First-principles data

Q: What does r²SCAN+rVV10 give for a C atom (bonded to H, N and C; one of 2 alike) of intact adsorbed pyridine on Ru(0001) surface with a 1/4 ML p(2×2) oxygen adlayer in hcp hollow sites (θ = 0.99 nm⁻²)?
A: The d(C–H) is 1.08 Å, the d(C–N) is 1.35 Å, the d(C–C) is 1.38 Å and the height above the topmost non-hydrogen atom of the adsorbate-free surface is 1.8 Å.

Task: estimate the r²SCAN+rVV10 result for a C atom (bonded to H and 2 C; one of 5 alike) of intact adsorbed benzaldehyde on hydroxylated (-111) face of monoclinic-phase HfO2 bearing 2.3 terminal and 2.3 bridging OH groups per square nanometer (θ = 0.76 nm⁻²).
Answer: d(C–H) 1.08 Å, d(C–C) 1.39 Å and height above the topmost non-hydrogen atom of the adsorbate-free surface 2.8 Å

Q: What does r²SCAN+rVV10 give for a C atom (in C13H17HfO; bonded to H, 2 C and Hf; one of 8 alike) of the adsorbed product of the step O-H* + Hf(MeCp)2Me(OMe) → O-Hf(MeCp)2(OMe)* + CH4 on α-cristobalite SiO2(101) with 4.9 single silanols per nm² (coverage 0.61 per nm²) (remark: the product may have lower forms)?
A: The d(C–H) is 1.08 Å, the d(C–C) is 1.42 Å, the d(C–Hf) is 2.53 Å and the height above the topmost non-hydrogen atom of the adsorbate-free surface is 3.5 Å.